When an O atom (bonded to 3 In and 1 Zn; 2.71 Å from the defect) at interstitial H (charge -1; as H on metal; nearest metals Zn at 1.6 Å, In at 2.0 Å, In at 3.3 Å, In at 3.3 Å and Zn at 3.4 Å) in amorphous oxide with a metal composition of In:Ga:Zn = 5:1:6 is calculated with r²SCAN (remark: not checked against measurements; a learned potential made the glass; usually not the lowest form at this charge; without the cell's charged background, about 0.2 eV higher per unit of positive charge; with the core hole its sign may differ), the initial-state O 1s binding energy relative to the average for oxygen in the defect-free film is 0.41 eV and the O 1s BE shift (initial state only, same atom, defective minus pristine) is 0.11 eV.

When Pd diffusing by the vacancy mechanism in ZrC in Fm$\bar{3}$m (Zr sublattice, paired with V_Zr, rich limits at the elemental references or the onset of spontaneous vacancy formation, other compounds not considered) is calculated with r²SCAN (remark: this method missed its lab check; a lower path may be missing; diffusion in real samples may be far faster), the diffusion activation energy at the equilibrium vacancy concentration under Zr-rich conditions is 9.34 eV and the diffusion activation energy at the equilibrium vacancy concentration under C-rich conditions is 8.19 eV.

When an O atom (bonded to 2 In and 1 Ga; 3.83 Å from the defect) at an O vacancy holding one H (charge +1; as H on metal; the missing O was bonded to 1 In and 2 Ga; nearest metals Ga at 1.9 Å, In at 2.1 Å, Ga at 2.4 Å, Zn at 2.8 Å and In at 3.6 Å) in amorphous oxide with a metal composition of In:Ga:Zn = 1:2:1 is calculated with HSE06 on r2SCAN geometries (remark: such values missed their lab check; a learned potential made the glass), the ¹⁷O C_Q is 5.29 MHz.

We ran HSE06 on the Si$_{\mathrm{Zr}}$–C$_{\mathrm{O}}$ complex in monoclinic ZrO$_{2}$ in P2$_{1}$/c (charge -1, spin 1/2, on the O site with 4 Zr at a mean 2.21 Å, about C1 symmetry, nucleus: O with 3 Zr at 2.03 to 2.13 Å, 2.71 Å from the atom with the most spin) (remark: this charge is never the stable one) and found that its isotropic hyperfine interaction with the oxygen-17 nucleus is -7.04 MHz, its axial component of the ¹⁷O hyperfine tensor, (A∥ − A$_{iso}$)/2 is -2.31 MHz, its ¹⁷O quadrupole coupling constant is -1.11 MHz, its asymmetry parameter η is 0.61, its integrated spin magnetization in the atom's Voronoi volume is 0.015 electrons and its s-orbital spin population in the atom's PAW sphere is 0.001 electrons.

We ran DD-r2SCAN on a Cr$_{\mathrm{Al}}$ center in 2H-AlN (spin magnetic moments of 3 and 4 μB in charge states 0 and -1, respectively) (remark: such values missed their lab check) and found that its vertical transition energy for radiative electron capture, initial charge state 0 is 1.74 eV, its vertical optical ionization energy, electron to the conduction band, initial charge state -1 is 3.46 eV, its vertical emission energy for recombination of a valence band hole with the defect in charge state -1 is 3.19 eV and its vertical valence-band-to-defect transition energy, initial charge 0 is 4.91 eV.

We ran HSE06 on a Si dangling bond (backed by two Si and one Ge, a centre of the Pb family) near the interface of SiO2 on Si0.5Ge0.5(001) strained to Si (0.9 Å into the Si0.5Ge0.5 from interface 1, total charge -1, reaction: Si-H + H in a bond of the channel → bare Si + H2) (remark: one path at one site in one model; the bonds that change differ from those named; the products have a lower arrangement; this method missed its lab check) and found that its reverse reaction barrier is 0.75 eV and its energy difference between final and initial states, E$_{f}$ − E$_{i}$ is 0.17 eV.

When diffusion of the pair of substitutional C and a vacancy on N sites along the (10-12) twin boundary in WC-type TaN is calculated with RPBE (remark: not checked against measurements), the energy change on moving the defect from bulk TaN to the boundary (negative if energetically favourable) is -1.49 eV.

When Sn diffusing by the vacancy mechanism in RuSi in Pm$\bar{3}$m (starting from an Sn_Ru–V_Ru pair, whose minimum-energy arrangement puts Sn on the Si sublattice) is calculated with RPBE on r2SCAN geometries (remark: the same calculation in r2SCAN missed its lab check; may not be converged with the cell's size; an upper bound), the Q at fixed vacancy concentration is 2.53 eV.

We ran r2SCAN+rVV10 on initially bare NbN(100) after substitution of 2.6 N per nm², each by 3 F (0.78 nm² supercell) and found that its vacuum level relative to the Fermi level is 6.20 eV and its work function change relative to the unmodified surface is 3.02 eV.

We ran HSE06 on a Hg$_{\mathrm{Ge}}$ center in rutile GeO$_{2}$ (charge 0, spin 1, about D2h symmetry, nucleus: O with 3 Ge at 1.87 to 1.89 Å, 4.37 Å from the atom with the most spin, mean of 2 alike) and found that its isotropic hyperfine interaction with the oxygen-17 nucleus is -6.30 MHz, its axial component of the ¹⁷O hyperfine tensor, (A∥ − A$_{iso}$)/2 is -2.55 MHz, its ¹⁷O quadrupole coupling constant is 8.00 MHz, its asymmetry parameter η is 0.09, its integrated spin magnetization in the atom's Voronoi volume is 0.027 electrons and its s-orbital spin population in the atom's PAW sphere is 0.002 electrons.

We ran HSE06 on r2SCAN geometries on an In atom (bonded to 6 O; 3.68 Å from the defect) at an O vacancy holding one H (charge +1; as H on metal; the missing O was bonded to 2 In and 1 Ga; nearest metals In at 2.0 Å, Ga at 2.0 Å, In at 2.1 Å, Ga at 3.2 Å and Zn at 3.6 Å) in amorphous oxide with a metal composition of In:Ga:Zn = 2:1:2 (remark: such values missed their lab check, which had only other elements; a learned potential made the glass; includes a lasting rearrangement of the glass) and found that its quadrupole coupling constant C_Q of ¹¹⁵In is -317 MHz.

When a single Ag adatom on two layers of pseudomorphic Ag on Ru(0001) is calculated with r2SCAN+rVV10 (remark: the adatom is metastable, as it's lower once it enters or rearranges the surface; the added element's arrangement is assumed), the shortest interatomic distance to Ag at the equilibrium adsorption site (lowest in energy) is 2.70 Å, the height h at the preferred adsorption site, above the top atom of the clean surface is 2.18 Å, the Bader charge at the most stable site is 0.06 e and the absolute Hirshfeld spin moment of the adatom at its most stable site is 0.00 μ_B.